Calculated properties

We ran rev-vdW-DF2//r²SCAN+rVV10 on tetrakis(dimethylamido)hafnium adsorbed on a full inhibitor layer of acetylacetone (enol) (bound by Hacac → C5H7O2* + H*; 2.6 per nm²) on bare C54 TiSi2(001) surface (A = 1.57 nm² per cell) (remark: not checked against measurements; the slab has a lower form) and found that its molecular adsorption energy, E(surface + molecule) − E(surface) − E(molecule) is -0.50 eV.
We ran optB88-vdW//r²SCAN+rVV10 on H2 adsorbed on methylated amorphous SiO2 (a model of SiOCH), with 2.8 Si-CH3 and 1.4 OH per nm², carrying the product of O-H* + MoCl5 → O-MoCl4* + HCl (1.45 nm² cell) (remark: not checked against measurements; one patch of a glass that a learned potential made; the reference surface relaxed to a lower form; the slab may have a lower form) and found that its molecular adsorption energy, E(surface + molecule) − E(surface) − E(molecule) is -0.04 eV.
We ran rev-vdW-DF2//r²SCAN+rVV10 on (cyclopentadienyl)trimethoxohafnium adsorbed on a full inhibitor layer of acetylacetone (enol) (bound by Hacac → C5H7O2* + ½ H2; 2.7 per nm²) on bare W(110) (1.48 nm² cell) (remark: not checked against measurements) and found that its molecular adsorption energy, E(surface + molecule) − E(surface) − E(molecule) is -0.55 eV.
We ran rev-vdW-DF2//r²SCAN+rVV10 on MoO2Cl2 adsorbed on a full inhibitor layer of acetylacetone (enol) (bound by Hacac + OH* → C5H7O2* + H2O; 3.3 per nm²) on a-HfO2 with an OH site density of 6.7 sites/nm² (A = 1.19 nm² per cell) (remark: not checked against measurements; one patch of a glass that a learned potential made) and found that its molecular adsorption energy, E(surface + molecule) − E(surface) − E(molecule) is -0.56 eV.